{"formula": "LiMg6ScO8", "sg": "Fm-3m", "xc": "r²SCAN+rVV10", "G-modulus [GPa]": 120, "elastic modulus (E) [GPa]": 287}
{"formula": "NdLuSc2O6", "sg": "P21/m", "xc": "r2SCAN", "electronic part of the relative permittivity at the r²SCAN level": 4.46}